When feldspar-type Ga<sub>2</sub>O<sub>8</sub>Si<sub>2</sub>Sr is calculated with r²SCAN, the elastic shear modulus is 28 GPa and the elastic modulus (E) is 76 GPa.